Simulation summary

crystal  space group  system  functional  calculated energy gap [eV]
Pd4Cd3Al  I4/mmm  -  optPBE-vdW  0.00
MoPF6  R-3  -  HSE06  3.44
NbCo4Al3  I4/mmm  under biaxial strain of +2% in the (001) plane  PBEsol  0.00
Sr2TaNO3  Immm  under 4 GPa  vdW-DF2  0.71
Pb3C  Cmme  -  rev-vdW-DF2  0.00
CoPdAs  F-43m  -  PBEsol+DMFT  0.00
Zn2ScPd3  P4/mmm  -  PBEsol  0.00
In5N4P  I-4m2  -  HSE06  0.00
C12O12Ru4S4  I-43m  -  DD-r²SCANH  4.67
LiAs3O8  C2/m  -  vdW-DF-C09  1.34
CePtPO  P4/nmm  under 8 GPa  PBEsol  0.00
In3As2Sb  P-3m1  uniaxial strain ∥ [0001]: +2.4%, transverse dimensions constant  HSE06  0.00
Nb2Ti4Mo3  P-3m1  -  LDA  0.00
SrLa4Mg  P4/mmm  -  HISS  0.00
Ge3AsO4F3  P1  -  HSEsol  4.78
BaPbSn2O6  Pmm2  -  PBEsol  1.03
Li2TlAsS4  I-42m  +1.5% equibiaxial strain in (100), other strain components zero  PBEsol  1.28
PbRuO3  P63/mmc  on the lattice of BaRuO3  PBEsol  0.00
Mn2HfWO8  Cmmm  -  HSE06  2.07
Na4AlGaF10  C2/m  shear strain of +3.6% between the [100] and [010] directions  HSE06  8.15
BaVO2H  P4/mmm  -  HSE06  2.35
Pb3Cl4Br2  P-3m1  -  mTASK  4.90
La4PSbAs2  Cmmm  under biaxial strain of -2.25% in the (001) plane  BLYP  0.00
KRbCd2Ir2Cl12  C2  +2% [100] uniaxial strain  r2SCAN  2.57
Pb3Te4  R-3m  -  HSE06  0.00
Nb5MnPt4  P4/mmm  in the Nb5MnRh4 lattice  HISS  0.00
WAs2  C2/m  -  r²SCAN+rVV10  0.00
HfSn3S6Se2  P3m1  under biaxial strain of +3% in the (10-10) plane  HSE06+D3  1.07
CaNb2O6  P4/mmm  -  WC  1.46
SrIrRhO6  P-31c  -  PBEsol  0.00
magnesium manganite (MgMn2O4)  Fd-3m  in the MgNi2O4 lattice  r2SCAN  0.00
C3Si7  Cm  under biaxial strain of +2.4% in the (001) plane  GFN1-xTB (tight binding)  0.00